compound & case & theory & remark & electron optical mass in the jellium-doped pure host at equal carrier density [mₑ] & Drude plasma frequency of the pristine host with the same electron concentration and a uniform compensating background [eV] \\
\hline
antimony-doped Si₃Ge (P-4m2) containing 3.8×10²⁰ cm⁻³ of substitutional Sb_Ge (3.12% of that sublattice) & chemically ordered alloy, periodic neutral impurities, r2SCAN lattice of the undoped host, spin-orbit coupling neglected & r2SCAN & the same calculation in HSE06 missed its lab check; the sampled k-points may miss some valleys & 0.432 & 1.10 \\